Computed values

formula  space group  case  method  remark  result
ordered GeS0.25Te0.25Se0.5  -  ultrathin sheet  GGA-PBEsol  -  heat of formation -0.12 eV/atom
orthorhombic ordered InAlAs0.75P0.25Bi  Imm2  -  PET-OMat-S (machine-learned potential)  -  K0 44 GPa
Sc2InN3  -  slab model of the (10-10) surface, about 11 Å thick ({211} on the underlying cubic axes)  PBE+rVV10L  -  valence band maximum below the vacuum level 3.81 eV
rhombohedral ordered InGa0.5Al0.5O3 (11-20)  R-3  5.3 Å film  GGA-PBE  doubtful: it includes the strain energy of another functional's geometry  E_surf 0.71 J m⁻²
NbAs2  C2/m  (100) surface, 16.2 Å film  GGA-PBEsol  -  D(E) averaged from about 0.2 eV below to about 0.2 eV above EF 0.380 states/eV per atom
tetragonal PbPd2Lu2 (100)  P4/mbm  11.5 Å film  DFT-LDA  -  WF 3.56 eV
Ga3PAs2  Imm2  (010) surface, 6.0 Å film  r²SCAN  doubtful: it includes the strain energy of another functional's geometry  E_surf 0.78 J m⁻²
hexagonal Cu2La (10-11)  P6/mmm  10.5 Å film  GGA-PBEsol  -  E_surf 0.99 J m⁻²